Calculated properties

rhombohedral ReKCl$_{6}$ [No. 148] by r²SCAN+D3(BJ)-ATM → total magnetic moment per atom 0.25 μB/atom